compound	case	theory	result
wurtzite gallium nitride	defect pair of a B atom occupying a Ga lattice site and a Fe atom occupying a Ga lattice site, charge -1, spin 2, about C1 symmetry, nucleus: Ga with 4 N at 1.92 to 1.96 Å, 3.18 Å from the atom with the most spin	HSE06	quadrupole coupling eQVzz/h of ⁶⁹Ga -8.55 MHz; field-gradient asymmetry η 0.37; net spin on the atom (in its Voronoi cell) 0.006 electrons; net s spin on the atom (in its PAW sphere) 0.002 electrons; net p spin on the atom (in its PAW sphere) 0.002 electrons; net d spin on the atom (in its PAW sphere) 0.002 electrons
monoclinic gallium oxide	defect pair of a F atom occupying an O lattice site and a Li atom occupying a Ga lattice site, charge 0, spin 1/2, on the Ga site with 4 O at a mean 1.84 Å and the O site with 3 Ga at a mean 1.91 Å, about C1 symmetry, nucleus: Ga with 4 O at 1.82 to 1.86 Å, 3.31 Å from the atom with the most spin	PBEsol on HSE06 geometries	quadrupole coupling eQVzz/h of ⁶⁹Ga 16.3 MHz; net spin on the atom (in its Voronoi cell) -0.001 electrons